Calculated properties

Crystal & Symmetry & Method & C$_{46}$ [GPa] \\
\hline
NiPS & P2$_1$/c & r2SCAN & -13.0 \\